Calculated properties

Compound & Space group & Functional & V/N [Å^3/atom] \\
\hline
HgCdSeTe & P3m1 & PET-OMat-S (machine-learned potential) & 33 \\
Al4Ag & I4/mmm & vdW-DF3-opt1 & 17 \\